Simulation summary

We ran r2SCAN on SrBeO2 (Cmce) and found that its mass per unit volume is 4.67 g/cm³, its energy relative to competing phases is 8 meV/atom and its E_coh is 5.80 eV per atom.
We ran r2SCAN on TlFe2Se2 (I4/mmm) and found that its mass per unit volume is 7.26 g/cm³, its energy relative to competing phases is 77 meV/atom, its E_coh is 3.61 eV per atom and its DOS at the Fermi level is 0.58 per eV per atom.
We ran r2SCAN on HfIrGe (P31m) and found that its mass per unit volume is 14.93 g/cm³, its energy relative to competing phases is 7 meV/atom, its E_coh is 6.68 eV per atom and its DOS at the Fermi level is 0.44 per eV per atom.
We ran r2SCAN on Li11Sm2Rh3 (P4/mmm) and found that its mass per unit volume is 3.65 g/cm³, its energy relative to competing phases is 36 meV/atom and its DOS at the Fermi level is 0.42 per eV per atom.
When Cs2Hg3S4 (Ibam) is calculated with r2SCAN+rVV10, the mass per unit volume is 6.33 g/cm³, the energy relative to competing phases is -49 meV/atom and the E_coh is 2.54 eV per atom.
We ran r2SCAN on MnSeS (Pmn2_1) and found that its mass per unit volume is 4.47 g/cm³, its energy relative to competing phases is 113 meV/atom, its E_coh is 3.54 eV per atom and its DOS at the Fermi level is 0.03 per eV per atom.
We ran r2SCAN on Na4Cu2S3 (C2/m) and found that its mass per unit volume is 2.54 g/cm³, its energy relative to competing phases is 44 meV/atom and its E_coh is 3.25 eV per atom.
In the lab, CaAl4 (phase not stated) shows a density of 2.33 g/cm³ (X-ray density). When CaAl4 (I4/mmm) is calculated with r2SCAN, the mass per unit volume is 2.34 g/cm³, the energy relative to competing phases is 1 meV/atom, the E_coh is 3.51 eV per atom and the DOS at the Fermi level is 0.28 per eV per atom.
We ran r2SCAN+rVV10 on KSnP (P6_3mc) and found that its mass per unit volume is 3.60 g/cm³ and its E_coh is 3.11 eV per atom.
When Ca2CoFeO6 (R-3) is calculated with r2SCAN+U, the mass per unit volume is 4.57 g/cm³ and the energy relative to competing phases is 59 meV/atom.
When Eu2PBr2 (P-3m1) is calculated with r2SCAN+rVV10, the mass per unit volume is 5.42 g/cm³, the energy relative to competing phases is 36 meV/atom, the E_coh is 4.17 eV per atom and the DOS at the Fermi level is 1.12 per eV per atom.
We ran r2SCAN+rVV10 on RaCdSnTe4 (I-4) and found that its mass per unit volume is 5.79 g/cm³, its energy relative to competing phases is 39 meV/atom and its E_coh is 3.15 eV per atom.